Calculated properties

compound	space group	functional	bulk modulus [GPa]
LiRbS	P4/nmm	r2SCAN	27
Cs2SiI6	Fm-3m	r2SCAN+rVV10	14
Cu3K3P2	R-3m	r2SCAN	30
Y3Zr2N4	C2/m	r2SCAN	160
CoFeY	Imma	r2SCAN	106
Sr3As4	Fdd2	r2SCAN+rVV10	43
In2Se2S	R3m	r2SCAN	26
Co2BiO6	P-31m	r2SCAN	127
Ti2GdNaO6	Pmn21	r2SCAN+U	174
CdAu2La2	P4/mbm	r2SCAN	70
HgP	C2/m	r2SCAN	29
ZnNbTi2	I4/mmm	r2SCAN	125